DFT results

r²SCAN+rVV10 run on HfSeI (P42/mmc) finished: density = 7.83 g/cm³, energy above competing phases = 17 meV/atom, cohesive energy = 4.87 eV/atom, states at Fermi level = 0.40 per eV per atom
r²SCANh run on Cu3SbSe4 (Pmn21) finished: density = 5.79 g/cm³, energy above competing phases = 8 meV/atom [experiment: Cu3SbSe4 (stannite type, I-42m): density = 5.77 g/cm³ (298 K)]
r²SCAN+rVV10 run on IrIn3 (P42/mnm) finished: density = 10.05 g/cm³, energy above competing phases = 17 meV/atom, cohesive energy = 4.13 eV/atom, states at Fermi level = 0.18 per eV per atom
r2SCAN run on V3W3Si2 (R32) finished: density = 11.49 g/cm³, energy above competing phases = -10 meV/atom, cohesive energy = 6.31 eV/atom, states at Fermi level = 0.37 per eV per atom
r2SCAN run on MgTiPt2 (Fm-3m) finished: density = 12.28 g/cm³, energy above competing phases = 49 meV/atom, cohesive energy = 5.36 eV/atom, states at Fermi level = 0.63 per eV per atom
r2SCAN run on La5Sn4 (Pnma) finished: density = 6.40 g/cm³, energy above competing phases = -1 meV/atom, cohesive energy = 4.56 eV/atom, states at Fermi level = 0.32 per eV per atom
r2SCAN run on AcPt2Al (P63/mmc) finished: density = 12.07 g/cm³, energy above competing phases = 48 meV/atom, cohesive energy = 5.80 eV/atom, states at Fermi level = 0.46 per eV per atom
r2SCAN run on Ba3Sc4O9 (R-3m) finished: density = 5.30 g/cm³, energy above competing phases = -14 meV/atom, cohesive energy = 6.51 eV/atom
r2SCAN run on alpha-NbO2 (I41/a) finished: density = 5.88 g/cm³, cohesive energy = 6.83 eV/atom [experiment: density = 5.9 g/cm³ (tetragonal, theoretical density), cohesive energy = 6.9272 eV per atom (tetragonal, 0 K)]
r2SCAN run on Hf7Zn6 (I4/mmm) finished: density = 11.60 g/cm³, energy above competing phases = 8 meV/atom, cohesive energy = 4.33 eV/atom, states at Fermi level = 0.31 per eV per atom
r2SCAN run on CuRuO4 (I41md) finished: density = 6.28 g/cm³, energy above competing phases = 26 meV/atom, cohesive energy = 4.45 eV/atom, states at Fermi level = 0.40 per eV per atom
r²SCAN+rVV10 run on Rb6Si10O23 (Amm2) finished: density = 3.21 g/cm³, energy above competing phases = -2 meV/atom, cohesive energy = 5.91 eV/atom
r2SCAN run on CeAsO (I4/mmm) finished: density = 6.48 g/cm³, energy above competing phases = -13 meV/atom, cohesive energy = 5.72 eV/atom, states at Fermi level = 0.95 per eV per atom
r2SCAN run on YCu11Al (C2/m) finished: density = 7.93 g/cm³, energy above competing phases = 20 meV/atom, cohesive energy = 4.02 eV/atom, states at Fermi level = 0.36 per eV per atom
r2SCAN run on Bi2Al4Se7 (P-1), no spin finished: density = 4.73 g/cm³, cohesive energy = 3.52 eV/atom
r2SCAN run on Nd2Fe4Rh13 (R3m) finished: density = 10.43 g/cm³, energy above competing phases = 85 meV/atom, states at Fermi level = 1.09 per eV per atom